Compound  Space group  Case  Method  Remark  log10 of the vacancy concentration per host atom required to trap 50% of the S at 100 °C  log10 of the vacancy concentration per host atom required to trap 50% of the S at 400 °C  log10 of the vacancy concentration per host atom required to trap 50% of the S at 800 °C
hexagonal cobalt (Co)  P6₃/mmc  bound vacancy–sulfur pair, FM  r²SCAN on rescaled RPBE geometries  not checked against measurements; this functional tends to overestimate metals' moments  -56.2  -31.7  -20.4